| compound | space group | theory | mean interband ε2 from 800 to 2500 nm |
|---|---|---|---|
| rhombohedral Sn₂CuRh₄Y | R-3m, no. 166 | r²SCAN | 27 |
| HfPdAu | C2/m | r²SCAN | 9.3 |